Computed values

rVV10 predicts that WSeTe (space group #12) has a calculated energy band gap of 0.00 eV.